Calculated properties

A neutral vacancy on the N sublattice (V_N) (site 3 of 4) in α-Ge₃N₄ (28-atom cell) was studied in r2SCAN meta-GGA, where its average outward displacement of the defect's nearest neighbors equals -0.091 Å and its maximum host-atom displacement equals 0.221 Å.